zincblende gallium phosphide, interstitial chlorine, at the global minimum of its migration energy profile by r²SCAN (remark: a rival form or path lies close; not checked against measurements) => isotropic principal value of the elastic dipole (positive if it expands the crystal) (charge -1, Fermi level at the valence band top) 14.2 eV
TS of the protolysis ZrCl₄(g) + (CH₃)₂NNH₂(g) → Zr(CH₃N(CH₃)NH)Cl₃(g) + HCl(g), on the singlet potential energy surface by ωB97X-D3(BJ) => magnitude of the imaginary frequency 116 cm-1, total Hirshfeld charge on the first reactant's atoms -0.18 e
unpassivated AlN(101̄0) surface, etch step (*F)(*NH)AlF2 → the surface without it + AlF3(g) (AlF3 leaving; once the site has reacted with 3 HF), A_cell = 0.93 nm² by r2SCAN+rVV10 => calculated gap of the thin slab with its surface states (after the step, with any gaseous product gone) 3.06 eV
Ru(acac)2(CO)₂* → Ru(CH₃C(O)CHC(CH₂)O)(acac)(CO)₂* + H* on B-modified Ru(0001) (B coverage 23.9 nm⁻²), 1.59 nm² cell, acac: acetylacetonate by r2SCAN+rVV10//rev-vdW-DF2 (remark: the same calculation in rev-vdW-DF2 missed its lab check on clean surfaces' barriers; the surface itself rearranges; the search may have missed a lower arrangement of the layer) => activation barrier from the adsorbed reactant 1.39 eV, energy of the transition state relative to the gas-phase reactant -0.70 eV, energy of the transition state less that on the clean surface, both relative to the gas 2.95 eV
gallium zinc oxide (amorphous, 5 Ga per 1 Zn), O atom (bonded to 2 Ga and 1 Zn; 3.44 Å from the defect) at an O vacancy (charge +2; the missing O was bonded to 2 Ga and 1 Zn; nearest metals Ga at 2.0 Å, Ga at 2.1 Å, Zn at 2.5 Å, Ga at 3.6 Å and Zn at 3.7 Å) by LAK on r2SCAN geometries (remark: such values missed their lab check; a learned potential made the glass) => quadrupole coupling C_Q of ¹⁷O 5.19 MHz
cubic boron arsenide, bismuth-for-boron substitution, charge-state-specific ground-state geometry by r²SCAN (remark: not checked against measurements) => relaxation volume (charge +2, Fermi level at the valence band top) 29.6 Å³, relaxation volume (charge +2, Fermi level at the conduction band bottom) 27.4 Å³, slope of the formation energy with tensile biaxial strain in the (001) plane (charge +2, Fermi level at the valence band top) -400 meV/%, slope of the formation energy with tensile strain under uniaxial stress along [110] (charge +2, Fermi level at the valence band top) -197 meV/%
monoclinic HfO₂(1̄11) bearing 2.3 terminal OH and 2.3 bridging OH per nm² (hydroxylated), reaction O-BCl2* + H2O → O-BCl(OH)* + HCl (co-reactant's ligand exchange; following O-H* + BCl3 → O-BCl2* + HCl; the grafted B is bonded to two O of the surface), A_cell = 1.31 nm² by r2SCAN+rVV10 (remark: this method missed its lab check on barriers; the barrier may be largely the molecule's release from another site; the reference surface relaxed to a lower form) => activation barrier (from the adsorbed state) 1.69 eV, transition-state energy (relative to the separated reactants) 0.39 eV
nickel monosilicide (No. 62), randomly placed Zn atoms on Si sites, defect-to-lattice-site ratio 3.1:100, corresponding to 6% of the silicon positions by GGA-PBEsol => typical distance from Zn to the nearest Zn 4.55 Å, typical distance from Zn to the nearest Si 2.61 Å, typical distance from Zn to the nearest Ni 2.38 Å, typical distance from Si to the nearest Si 2.63 Å, typical distance from Si to the nearest Ni 2.27 Å, typical distance from Ni to the nearest Ni 2.64 Å
magnesium oxide (No. 225), fluorine-for-oxygen substitution adjacent to interstitial hydrogen, charge +1, spin 1/2, about C3v symmetry, nucleus: Mg with 6 O at 2.08 to 2.12 Å, 3.59 Å from the atom with the most spin, mean of 6 alike by DD-PBE0 on HSE06 geometries (remark: this charge is never the stable one) => quadrupole coupling eQVzz/h of ²⁵Mg 0.67 MHz, net spin on the atom (in its Voronoi cell) 0.002 electrons
B3 aluminum arsenide, aluminum antisite on the arsenic site, total magnetization (μB): 3 for q = +1, 2 for q = 0 by DD-r2SCAN => transition level above valence band (+1/0) 0.84 eV, transition level below conduction band (+1/0) 1.51 eV
trimolybdenum silicide (No. 223), aluminum diffusion by exchange with a vacancy, replacing molybdenum, with a molybdenum-site vacancy as its partner by r²SCAN (remark: not checked against measurements) => solute-vacancy binding energy (positive if they attract) 0.30 eV
α-cristobalite SiO₂(101) surface with 4.9 single silanol groups per nm², band of the Hf-O stretch of O bonded to Hf and Si (mixed with the Hf-O stretch of OH bonded to Hf; one mode per cell) at the reacting site after the step Hf-O-H* + SiH(NMe2)3 → Hf-O-SiH(NMe2)2* + HNMe2 (earlier: HfCl4 binds at O-H and loses Cl as HCl, then H2O replaces the grafted group's Cl with OH, releasing HCl (three times)), 1.6 nm² per periodic cell by r2SCAN+rVV10 (remark: such values missed their lab check in r2SCAN+rVV10; the product may have lower forms; less sure, as it couples to atoms that were held) => harmonic wavenumber 562 cm-1, harmonic wavenumber with D in place of H 539 cm-1
wurtzite ZnO (P63mc), Li on Zn's site next to a vacancy of Zn, charge -1, spin 1, about C1 symmetry, nucleus: Zn with 4 O at 1.95 to 1.97 Å, 1.97 Å from the atom with the most spin, the higher in isotropic coupling's size of 2 such by DD-PBE0 on HSE06 geometries (remark: the isotropic part lacks core polarization) => isotropic ⁶⁷Zn hyperfine coupling a -10.3 MHz, axial ⁶⁷Zn hyperfine coupling b (A∥ = a + 2b) -0.91 MHz
hexagonal 2H-WS₂ (P63/mmc) with S sites 1% occupied by N (3.7×10²⁰ dopants/cm³), neutral dopants periodically arranged in the layered bulk, cell fixed to the undoped r2SCAN+rVV10 one, spin-orbit interaction omitted by TASK on r2SCAN+rVV10 geometries (remark: not checked against measurements) => calculated band gap of the undoped host 1.373 eV
gaseous Pd(OH)2, name: dihydroxopalladium by binary-encounter-Bethe (BEB) theory on G0W0 levels//ωB97X-D3(BJ) (remark: not checked against measurements) => peak total electron-impact ionization cross section 10.3 Å², electron energy at the peak of the ionization cross section 88 eV
transfer of one hydrogen atom from CH₃CH₂OH* to the surface, leaving CH₃CH₂O*, on Rh(111) initially covered with 1.9 Cp rings/nm², slab cell with a surface area of 1.57 nm² by harmonic transition-state theory on RPBE//rev-vdW-DF2 (remark: the reactant is unbound in this method, so this means little) => log10 of the forward rate constant in s⁻¹ (200 °C) 5.7, log10 of the forward rate constant in s⁻¹ (300 °C) 6.9, log10 of the forward rate constant in s⁻¹ (400 °C) 7.7
zincblende indium phosphide, beryllium-for-indium substitution adjacent to a nitrogen-for-phosphorus substitution, charge +2, Cs symmetry, local vibrational mode: the 9th highest of 9 found about its light atoms, in a phonon gap by r²SCAN (remark: its lab check passed, but had no case like this) => isotope shift of the harmonic wavenumber (¹⁵N in place of ¹⁴N at the defect's N) -3.1 cm-1
AlH(CH₃)₂* → AlH(CH₃)* + CH₃* step on a mixed Al/Sc-terminated Al₃Sc(111) slab carrying 5.2 co-adsorbed I per nm², slab cell with a surface area of 1.16 nm² by optB88-vdW//rev-vdW-DF2 (remark: the same calculation in rev-vdW-DF2 missed its lab check on clean surfaces' barriers; an adsorbed state may be short-lived; only an estimate, as no saddle converged) => activation barrier from the adsorbed reactant 0.91 eV
reaction Al(N(CH3)2)Cl* → AlCl* + N(CH3)2* on Al/Cu-terminated η2-CuAl(001) (axes b < c < a) by harmonic transition-state theory on r2SCAN+rVV10//rev-vdW-DF2 (remark: the same calculation in rev-vdW-DF2 missed its lab check on barriers) => log10 of the forward rate constant in s⁻¹ (200 °C) -2.3, log10 of the forward rate constant in s⁻¹ (300 °C) 0.6, log10 of the forward rate constant in s⁻¹ (400 °C) 2.7, log10 of the backward rate constant in s⁻¹ (300 °C, per site at unit coverages) 7.6
dissociative ionization of gaseous BH₂(NiPr₂) to BH₂⁺ + NiPr₂ + 2e⁻ by electron impact by B2GP-PLYP-D3(BJ)//ωB97X-D3(BJ) (remark: not checked against measurements) => thermochemical threshold energy at 0 K 13.72 eV
gas-phase dissociation Cu(acac)(NMe3) → Cu(acac) + NMe3, acac: acetylacetonato by r2SCAN-D4//ωB97X-D3(BJ) (remark: not checked against measurements) => bond dissociation energy at 0 K 1.44 eV
A-lanthanum oxide, antimony-for-lanthanum substitution, charge -1, spin 1/2, about Cs symmetry, nucleus: O with 3 La at 2.28 to 2.33 Å, 3.02 Å from the atom with the most spin by PBEsol on HSE06 geometries (remark: this charge is never the stable one; the sign means little, as η is near 1) => quadrupole coupling eQVzz/h of ¹⁷O 1.05 MHz
4H-silicon carbide, boron-for-silicon substitution adjacent to an oxygen-for-carbon substitution, 4H polytype, charge +1, Cs symmetry, local vibrational mode: the 2nd highest of 2, mostly of atoms other than the defect's B and O, in a phonon gap by r²SCAN (remark: its lab check passed, but had no case like this) => harmonic wavenumber 698 cm-1, harmonic wavenumber (¹⁰B in place of ¹¹B at the defect's B) 700 cm-1, harmonic wavenumber (¹³C in place of ¹²C at a C 1.64 Å from the defect's B) 688 cm-1
bilayer of α-In2Se3-type Ga2Te3 (fourfold side down) in AbBcA CbBaC stacking, stacking sequence read from the bottom up, capital letters denote anions by optB86b-vdW (remark: not checked against measurements; rough, as the gap is nearly or fully closed; a layer's own planes slip at some shifts, so it may keep its form only by symmetry) => electrostatic potential step (vacuum above minus below) -875.8 mV, interlayer shear mode of rigid layers 12.8 cm-1, interlayer breathing mode of rigid layers 19.6 cm-1
decomposition of *(CH₃)₂NNH₂ to *N(CH₃)₂ and *NH₂ on PF₃-modified Mo(110) (PF₃ coverage 3.6 nm⁻²), slab cell with a surface area of 1.12 nm² by harmonic transition-state theory on r2SCAN+rVV10//rev-vdW-DF2 (remark: the same calculation in rev-vdW-DF2 missed its lab check on clean surfaces' barriers; may be too fast, as any rise to the separated fragments isn't counted) => log10 of the forward rate constant in s⁻¹ (200 °C) 8.1, log10 of the forward rate constant in s⁻¹ (300 °C) 9.1, log10 of the forward rate constant in s⁻¹ (400 °C) 9.7
oxygen interstitial close to the amorphous HfO₂/amorphous SiO₂ interface, d = 5.3 Å from interface 1 into a-HfO₂, bonding: 2 O (q = +2), 3 Hf (q = -2), E_F = VBM of a-HfO₂, reference: molecular O₂ by r²SCAN (remark: one site in one model; the defect moves or rebonds away from this site; not converged with the cell's size; not checked against measurements) => formation energy (charge 0) 0.89 eV
cubic diamond (carbon), substitutional arsenic adjacent to substitutional oxygen, charge +1, Cs symmetry, atom: the defect's O, with 2 C and 1 As as neighbours by r²SCAN => single-atom (Einstein) wavenumber (stiffest axis, with all other atoms held) 875 cm-1, single-atom (Einstein) wavenumber (middle axis, with all other atoms held) 828 cm-1, single-atom (Einstein) wavenumber (softest axis, with all other atoms held) 491 cm-1
near-interfacial V_O in Si₀.₇₅Ge₀.₂₅(001)/SiO₂/HfO₂ (Si₀.₇₅Ge₀.₂₅ pseudomorphic to Si), 0.7 Å into the amorphous SiO2 from interface 1, the upper (001) face of Si0.75Ge0.25 against SiO2, total charge 0, reaction: Si-Si + HF → Si-F + H-Si by r2SCAN+rVV10 + transition-state theory with a kT/h prefactor (remark: one path at one site in one model; not checked against measurements) => log10 of the zero-point-corrected forward rate per second (at 125 °C) 1.3, log10 of the zero-point-corrected forward rate per second (at 400 °C) 6.3
ordered ZnSe₀.₂₅S₀.₇₅ (No. 215), strontium-for-zinc substitution, chemically ordered alloy, growth conditions giving the lowest formation energy, Δμ(Sr) = -4.72 eV, Δμ(Zn) = -1.7 eV with respect to elemental Sr and Zn by r2SCAN with HSE06 band edges (remark: not converged with the cell's size; not checked against measurements) => formation energy with Fermi level at valence band top (charge +2) 2.39 eV, formation energy with Fermi level at valence band top (charge 0) 1.87 eV, formation energy with Fermi level at valence band top (charge -1) 5.79 eV, formation energy with Fermi level in mid gap 1.87 eV
the gas-phase dissociative ionization e⁻ + Zr(vinyl)(NMe2)3 → Zr(NMe2)3⁺ + C2H3 + 2 e⁻ by ωB97M-V//ωB97X-D3(BJ) (remark: not checked against measurements) => thermochemical threshold energy at 0 K 8.78 eV
dissociative ionization of gaseous Cr(C₂H₄)(CO)₅ by electron impact to give Cr(CO)₅ + C₂H₄⁺ + 2 e⁻ by PBE0-D3(BJ)//ωB97X-D3(BJ) (remark: not checked against measurements) => thermochemical threshold energy at 0 K 11.38 eV
MoSe₂ (5L, AbA-BcB-AbA-BcB-CaC), stacking sequence read from the bottom up, capital letters denote anions by optB86b-vdW (remark: not checked against measurements; sensitive to the choice of valence shells) => interlayer binding energy (per interface) 24.98 meV/Å²